Computed values

transition-state theory on ωB97M-V//r2SCAN+rVV10 gives the reaction Ru(tmm)(CO)3 → Ru(tmm)(CO)2* + CO (Ru(tmm)(CO)3 = tricarbonyl(trimethylenemethane)ruthenium) at a full inhibitor layer of butanoic acid (bound by nPrCOOH + OH* → C4H7O2* + H2O; 3.4 per nm²) on amorphous SiO2 with 4.1 OH per nm² (1.45 nm² cell, gas at 10 Pa) (remark: not checked against measurements; an unconfirmed saddle; one patch of a glass that a learned potential made; the separated products may be too high; the slab has a lower form; with estimated vibrations) a lg(r_net / s⁻¹) per site, competing pathways excluded, T = 150 °C of -13.4, a lg(r_net / s⁻¹) per site, competing pathways excluded, T = 250 °C of -11.2 and a lg(r_net / s⁻¹) per site, competing pathways excluded, T = 350 °C of -9.6.